According to r2SCAN, Sr4CdCuP2As2 (No. 8) has a mean distance from Cu to its 3 nearest neighbours of 2.373 Å and a mean distance from Cd to its 3 nearest neighbours of 2.648 Å.